First-principles data

oxygen vacancy (V_O) in amorphous indium gallium oxide with In:Ga = 1:1 (32 sampled sites that can trap electrons, Fermi level at the conduction band minimum) was studied in hybrid DFT (HSE06) (remark: a learned potential made the glass; not checked against measurements), where its share of sites most stable in charge state 0 equals 19 %.